DFT results

triclinic iron phosphorus trisulfide [P-1] / r²SCAN+rVV10 / calculated band gap Eg 0.77 eV
tetragonal platinum(II) bromide [I41/a] / hybrid DFT (HSE06) / calculated band gap Eg 2.43 eV
ScAl3O3N2 [R3m] / DFT (PBE) / V/N 10.6 Å³/atom
tetragonal Tb2NiAl6 [I4/mmm] / DFT (r2SCAN) (remark: 4f moments left out; the magnetic order is undecided) / magnetic moment per atom 0.06 μB/atom
MnB2O4 [C2] / r²SCAN+U / V/N 10.1 Å³/atom
SrYbGa4 [P6/mmm] / DFT (r2SCAN) / volumetric mass density 6.36 g/cm3 / energy relative to competing phases 28 meV per atom / cohesive energy (E_coh) 3.14 eV/atom / electronic density of states at the Fermi level N(EF) 1.01 per eV per atom
CsFeCrO4 [P63] / DFT (r2SCAN) / V/N 18.2 Å³/atom
NiMn2(BO3)2 [Pnnm] / r²SCAN+U (remark: the magnetic order is undecided) / magnetic moment per atom 0.18 μB/atom
trigonal LiMnTe2 [P3m1] / r²SCAN+rVV10 (remark: the magnetic order is undecided) / magnetic moment per atom 1.04 μB/atom
monoclinic ordered Mg0.8Cd0.2S [C2/m] / HSEsol / calculated band gap Eg 2.96 eV
tetragonal Hg3Cl2 [I4/mmm] / hybrid DFT (HSE06) / calculated band gap Eg 2.52 eV
orthorhombic Sr3CrO5 [Pmmm] / r²SCAN+U (remark: the magnetic order is undecided) / largest atomic magnetic moment 1.66 μ_B / μ_0M_s 0.00 T / abs(P(EF)) 0.0 % / min(E_non-FM) − EFM -4 meV per magnetic atom